Q: What does PBE0-D3(BJ)//ωB97X-D3(BJ) give for the metathesis reaction TaBr<sub>5</sub> + BH<sub>3</sub> → TaHBr<sub>4</sub> + BH<sub>2</sub>Br in the gas phase (remark: not checked against measurements)?
A: The enthalpy of reaction at 298 K is 22.0 kJ/mol.

Q: What does harmonic transition-state theory on RPBE//rev-vdW-DF2 give for the dissociation of adsorbed RuO<sub>2</sub> into adsorbed RuO and O on CO-precovered Ru(0001) (3.9 CO per nm²) (A = 1.02 nm²)?
A: The log10 of the rate constant of the forward reaction in s⁻¹ at 200 °C is 6.2, the log10 of the rate constant of the forward reaction in s⁻¹ at 300 °C is 7.3, the log10 of the rate constant of the forward reaction in s⁻¹ at 400 °C is 8.1 and the log10 of the reverse rate constant in s⁻¹ at 300 °C, per site at unit coverages is 6.4.

Q: What does B2GP-PLYP-D3(BJ)//ωB97X-D3(BJ) give for the gas-phase ion-pair formation e⁻ + HfEtCl → HfCl⁺ + C2H5⁻ + e⁻ (remark: not checked against measurements; the spin-orbit correction may lower a closed shell slightly too much)?
A: The thermochemical threshold at 0 K is 10.26 eV.

Task: estimate the r2SCAN on HSE06 geometries result for a vacancy of Hf in monoclinic HfO2 in P21/c (charge -1, spin 1/2, about C1 symmetry, nucleus: Hf with 7 O at 1.91 to 2.73 Å, 2.73 Å from the atom with the most spin) (remark: the state is in doubt; the isotropic part lacks core polarization).
Answer: ¹⁷⁷Hf Fermi contact hyperfine interaction -4.76 MHz and axial hyperfine constant b of hafnium-177 with A∥ = a + 2b -0.26 MHz

Task: estimate the RPA+rSE@PBEsol//r2SCAN+rVV10 result for NH<sub>3</sub> on the 2×1 reconstructed Si(100) surface terminated by one F per dimer atom (coverage 0.85 × 10¹⁴ cm⁻², molecular state) (remark: not checked against measurements).
Answer: energy of adsorption, negative when adsorption is favorable -0.58 eV

Task: estimate the r2SCAN on r2SCAN+rVV10 geometries result for a surface Ni atom (bonded to 4 Si, and to 2 C of the adsorbate; 0.2 Å above the adsorbate-free surface's top heavy atom) beside intact adsorbed benzene on bare, unpassivated NiSi(010) (space group No. 62, Pnma setting, b shortest) (coverage 0.89 × 10¹⁴ cm⁻²) (remark: the thin slab distorts; the surface is metastable, as it has a lower form).
Answer: Bader charge on Ni in the ground state -0.33 e and Ni Bader charge (core-hole state, incl. hole charge) 0.01 e

Q: What does B2GP-PLYP-D3(BJ)//ωB97X-D3(BJ) give for the gas-phase dissociative ionization e⁻ + nPrOH → CH2CH2OH⁺ (rearranged) + CH3 + 2 e⁻ (parent molecule: 1-propanol) (remark: this method's mean absolute error is over its lab check's limit)?
A: The thermochemical threshold at 0 K is 10.06 eV.

Q: What does HSE06 on r2SCAN+rVV10 geometries give for non-polar orthorhombic (Pbcn) HfO2 with Al on 12.5% of the cation sites and compensating vacancies on 3.12% of the O sites (stress-free, one quasi-random Hf28Al4O62 cell) (remark: not checked against measurements; a more distorted form of the stress-free polar phase is lower)?
A: The shift of the highest occupied level from its position in the polar Pca2_1 phase, using anion alignment is -0.26 eV and the conduction-band offset relative to the polar Pca21 phase (anion-aligned) is -0.18 eV.

Q: What does r2SCAN ΔSCF on HSE06 geometries give for the mean line of the regular O atoms inside the amorphous SiO2 in a stack of SiO2 on the polar faces of 4H-SiC (model 3) (remark: one small model of the interface)?
A: The E<sub>B</sub>(O 1s) relative to E<sub>VBM</sub>(4H-SiC), calibrated to one measured peak is 531.56 eV.

Task: estimate the DFT-r2SCAN result for an In atom (neighbours O at 2.03, 2.06, 2.23, 2.29, 2.31 and 2.35 Å; nearest metal Zn at 2.99 Å; 2.68 Å from the defect) at interstitial H (charge +1; as a hydroxyl; nearest metals In at 2.7 Å, In at 2.7 Å, In at 2.8 Å, In at 3.2 Å and Ga at 3.4 Å) in amorphous indium gallium zinc oxide with an atomic ratio of In:Ga:Zn = 2:1:1 (remark: not checked against measurements; a learned potential made the glass; without the cell's charged background, about 0.2 eV higher per unit of positive charge; with the core hole its sign may differ).
Answer: initial-state In 1s binding energy relative to the average for indium in the defect-free film 0.16 eV and initial-state chemical shift of the In 1s XPS binding energy from the same atom's defect-free value 0.42 eV

Task: estimate the DFT-r2SCAN result for a regular Si-Si bond near the interface of SiO2 on Si(001) (model 3) (1.6 Å into the Si from interface 1, at a site bonded to 1 O + 3 Si) (remark: one site in one model; one charge is only metastable; the same calculation in HSE06 missed its lab check).
Answer: thermodynamic charge-state transition energy (+1/0) from the top of the silicon valence band -1.22 eV

Task: estimate the r2SCAN+rVV10 result for the anatase polymorph of TiO<sub>2</sub> with 1 Sc and 1 V incorporated substitutionally at Ti sites for every 16 formula units (most stable configuration found, fully relaxed cell, P1 symmetry, ideal anatase axes with a ≤ b) (remark: not checked against measurements; includes local shifts around the defects).
Answer: average a-axis polar displacement of titanium atoms 0.007 Å, average polar shift of Ti in the b direction 0.003 Å and average Ti polar off-centering along c 0.001 Å

Task: estimate the rev-vdW-DF2 result for the reaction AlH3(N(CH3)3)* → AlH2(N(CH3)3)* + H* on Al-terminated θ-CuAl2(001) precovered with 8.2 Cl per nm² (A = 1.46 nm²) (remark: this method missed its lab check on clean surfaces' barriers; the surface itself rearranges; the saddle has no imaginary mode on a rigid slab; the layer rearranges into a higher form than its reference, and a lower one may exist).
Answer: E<sub>a</sub> from the adsorbed reactant 0.60 eV

Task: estimate the r2SCAN+rVV10//rev-vdW-DF2 result for the reaction CH2CH* → CH2C* + H* on Ni-terminated δ-Ni2Si(100) (axes b < a < c) (remark: the same calculation in rev-vdW-DF2 missed its lab check).
Answer: E<sub>a</sub> from the adsorbed reactant 0.88 eV

Q: What does LAK + Boltzmann transport with a constant mean free path give for Cu3Au-type Pt<sub>3</sub>In (structure optimized with r2SCAN) (remark: the same calculation in r2SCAN missed its lab check)?
A: The ordinary Hall coefficient for ω<sub>cτ</sub> ≪ 1 at 295 K (R<sub>H</sub> < 0 for electrons) is 2.65 ×10⁻¹⁰ m³/C.

Q: What does DFT-r2SCAN give for a Zn atom (bonded to 4 O; 2.43 Å from the defect) at interstitial H (charge +1; as a hydroxyl; nearest metals Zn at 2.4 Å, Ga at 2.5 Å, Ga at 2.5 Å, In at 2.6 Å and In at 3.0 Å) in amorphous InGaZnO4 of low density (5.53 g/cm³) (remark: such values missed their lab check; a learned potential made the glass)?
A: The QCC C_Q for Zn-67 is -26.1 MHz and the electric field gradient asymmetry parameter is 0.19.